First-principles data

Formula & Space group & Method & Shear modulus [GPa] & Young modulus [GPa] \\
\hline
barium vanadium fluoride (BaVF$_6$) & P$\bar{1}$, #2 & r2SCAN+U & 20 & 51 \\
YCo$_2$Ga$_3$ intermetallic & P6/mmm, #191 & r2SCAN & 65 & 166 \\
Ti$_3$Mn$_2$In intermetallic & P4/mmm, #123 & r2SCAN & 74 & 191 \\
potassium magnesium telluride (K$_6$MgTe$_4$) & P6$_3$mc, #186 & r2SCAN+rVV10 & 8 & 20 \\